DFT results

| Compound | Symmetry | System | Method | Result |
|---|---|---|---|---|
| Sr₃Cu₄Al₂ intermetallic | C2/m, no. 12 | (110) surface, 12.0 Å film | GGA-PBEsol | surface energy σ 1.01 J m⁻² |
| Ir₂CoZn intermetallic | I4̄m2, no. 119 | (100) surface, 5.5 Å film | HSE12s | total magnetic moment per atom 0.70 μB/atom |
| potassium scandium selenide KScSe₂ | P3̄m1, no. 164 | (101̄0) surface, 13.6 Å film | N12-SX | VBM depth below vacuum 5.33 eV |
| TlCuBiCl6 | C2 | - | r2SCANh | theoretical widest DOS gap near the Fermi level EF 2.409 eV; theoretical E_LUMO − E_HOMO 1.803 eV; largest single-site spin moment (m_max) 0.625 Bohr magnetons |